Simulation summary

| Formula | Symmetry | Method | σ$_{abs}$/V for a small spherical nanoparticle in water at λ = 400–700 nm [μm²/μm³] | σ$_{abs}$/V for a small spherical nanoparticle in water at λ = 700–1350 nm [μm²/μm³] |
|---|---|---|---|---|
| cubic HfCo$_{4}$Ir | F$\bar{4}$3m, no. 216 | r2SCAN | 12 | 3.8 |
| tetragonal La$_{2}$Ir$_{3}$PtSi$_{4}$ | P$\bar{4}$m2, no. 115 | r2SCAN | 19 | 5.4 |
| rhombohedral CaAu$_{4}$Zn$_{2}$Al | R$\bar{3}$m, no. 166 | r2SCAN | 14 | 2.8 |
| tetragonal CaZn$_{2}$GaSi | I$\bar{4}$m2, no. 119 | r2SCAN | 11 | 4.9 |